When substitutional O on the N site in LiSr$_{2}$(CN$_{2}$)Br$_{3}$ (space group Fd-3m, cubic) is calculated with r2SCAN with HSE06 band edges (remark: further charges may be stable), the transition level above valence band (+1/-1) is 3.73 eV and the transition level below conduction band (+1/-1) is 1.49 eV.

We ran HSE06 on substitutional Sc on the Hf site paired with substitutional Lu on the Hf site in monoclinic HfO$_{2}$ (space group P2$_{1}$/c, monoclinic) and found that its transition level above valence band (0/-2) is 0.95 eV and its transition level below conduction band (0/-2) is 4.74 eV.

When N on S's site in AgCd2AlS4 (space group I-42m) is calculated with HSE06, the transition level above valence band (0/-1) is 0.73 eV and the transition level below conduction band (0/-1) is 1.74 eV.

We ran HSE06 on substitutional Te on the Sb site in schafarzikite-type ZnSb$_{2}$O$_{4}$ (remark: further charges may be stable) and found that its transition level above valence band (+1/-1) is 2.81 eV, its transition level below conduction band (+1/-1) is 0.82 eV, its transition level above valence band (-1/-3) is 3.15 eV and its transition level below conduction band (-1/-3) is 0.48 eV.

When a vacant As site paired with substitutional Se on the As site in zinc-blende GaAs is calculated with HSE06 (remark: the host may rearrange around Se_As–v_As(0); Se_As–v_As can rearrange into a lower defect), the transition level above valence band (+2/0) is 0.48 eV and the transition level below conduction band (+2/0) is 0.87 eV.

We ran DD-RSH-CAM on substitutional W on the Ti site in ordered PbZr$_{0.5}$Ti$_{0.5}$O$_{3}$ (space group R3m, rhombohedral) and found that its transition level above valence band (+2/+1) is 2.88 eV and its transition level below conduction band (+2/+1) is 1.47 eV.

We ran DD-RSH-CAM on substitutional Te on the As site in Sr$_{2}$Zn$_{2}$As$_{3}$ (space group C2/m, monoclinic) (on the 4i (0.35, 0, 0.71) site) and found that its transition level above valence band (+1/0) is 0.67 eV and its transition level below conduction band (+1/0) is 0.01 eV.

We ran r2SCAN with HSE06 band edges on O vacancy in Bi6ZnO7(PO4)2 (space group C2) (site 4c at 0.03 0.23 0.16) (remark: further charges may be stable) and found that its transition level above valence band (+2/0) is 2.83 eV and its transition level below conduction band (+2/0) is 1.23 eV.

We ran r2SCAN with HSE06 band edges on interstitial H in RhSbS3 (space group Pnma) and found that its transition level above valence band (+1/-1) is 1.08 eV and its transition level below conduction band (+1/-1) is 0.17 eV.

We ran HSE06 on a vacant Nb site in Sc$_{11}$Nb$_{3}$O$_{24}$ (space group P1, triclinic) (1a position with (x, y, z) = (0.39, 0.68, 0.84)) and found that its transition level above valence band (+3/+2) is 1.12 eV, its transition level below conduction band (+3/+2) is 3.68 eV, its transition level above valence band (0/-1) is 1.58 eV, its transition level below conduction band (0/-1) is 3.21 eV, its transition level above valence band (-1/-5) is 2.04 eV and its transition level below conduction band (-1/-5) is 2.76 eV.

When substitutional Zr on the Al site in wurtzite AlN (space group P6$_{3}$mc, hexagonal) is calculated with HSE06, the transition level above valence band (+1/0) is 4.59 eV, the transition level below conduction band (+1/0) is 1.01 eV, the transition level above valence band (0/-1) is 5.25 eV and the transition level below conduction band (0/-1) is 0.35 eV.

When substitutional Si on the Ga site in orthorhombic LaGaO$_{3}$ (space group Pnma, orthorhombic) is calculated with DD-RSH-CAM (remark: further charges may be stable), the transition level above valence band (+1/0) is 6.47 eV and the transition level below conduction band (+1/0) is 0.00 eV.

When a vacant O site in Ba$_{2}$CaMoO$_{6}$ (space group Fm-3m, cubic) is calculated with DD-RSH-CAM (remark: further charges may be stable; The perfect crystal gains by a distortion that a defect or a carrier set off in another calculation, so it is probably unstable at 0 K, and these numbers are for the undistorted form), the transition level above valence band (+2/+1) is 3.60 eV and the transition level below conduction band (+2/+1) is 0.96 eV.

When substitutional Cl on the S site in alpha-SnS is calculated with HSE06 (remark: further charges may be stable), the transition level above valence band (+1/0) is 1.18 eV and the transition level below conduction band (+1/0) is 0.00 eV.

When O vacancy in AgC3O5N5 (space group P21/c) (site 4e at 0.1 0.66 0.47) is calculated with HSE06, the transition level above valence band (+1/0) is 0.40 eV and the transition level below conduction band (+1/0) is 2.29 eV.

When a vacant S site in chalcopyrite AgInS$_{2}$ (space group I-42d, tetragonal) is calculated with r2SCAN with HSE06 band edges (remark: further charges may be stable), the transition level above valence band (+2/0) is 0.45 eV and the transition level below conduction band (+2/0) is 1.01 eV.

We ran HSE06 on substitutional Se on the As site in monoclinic ZnAs$_{2}$ (on the 4e position, fractional coordinates 0.07, 0.74, 0.89) (remark: further charges may be stable) and found that its transition level above valence band (+1/-1) is 0.87 eV and its transition level below conduction band (+1/-1) is 0.04 eV.

When substitutional F on the Se site in tetradymite-type Bi$_{2}$TeSe$_{2}$ is calculated with r2SCAN+rVV10 with HSE06 band edges (remark: further charges may be stable), the transition level above valence band (+1/-1) is 1.13 eV and the transition level below conduction band (+1/-1) is 0.06 eV.

We ran r2SCAN+rVV10 with HSE06 band edges on a vacant Al site in ordered AgIn$_{0.5}$Al$_{0.5}$Se$_{2}$ (space group I-4, tetragonal) (remark: further charges may be stable) and found that its transition level above valence band (0/-1) is 0.70 eV, its transition level below conduction band (0/-1) is 0.91 eV, its transition level above valence band (-1/-2) is 1.01 eV, its transition level below conduction band (-1/-2) is 0.59 eV, its transition level above valence band (-2/-3) is 1.44 eV and its transition level below conduction band (-2/-3) is 0.17 eV.

When a vacant Cu site in Cu$_{2}$MgSnTe$_{4}$ (space group I-42m, tetragonal) is calculated with r2SCAN+rVV10 with HSE06 band edges, the transition level above valence band (0/-1) is 0.06 eV and the transition level below conduction band (0/-1) is 0.88 eV.

When a H interstitial in Ca$_{5}$ZnO$_{6}$ (space group C2/m, monoclinic) is calculated with HSE06, the transition level above valence band (+1/-1) is 3.84 eV and the transition level below conduction band (+1/-1) is 1.31 eV.

We ran HSE06 on Sb on Sn's site in Ag2CdSnSe2S2 (space group Fmm2) and found that its transition level above valence band (+1/0) is 0.80 eV and its transition level below conduction band (+1/0) is 0.10 eV.

We ran HSE06 on a vacant O site in Ba$_{4}$Bi$_{2}$O (space group I4mm, tetragonal) (remark: further charges may be stable) and found that its transition level above valence band (+2/+1) is 0.09 eV and its transition level below conduction band (+2/+1) is 0.98 eV.

When interstitial H in NaZnPO4 (space group P21/c) is calculated with HSE06, the transition level above valence band (+1/-1) is 4.22 eV and the transition level below conduction band (+1/-1) is 1.65 eV.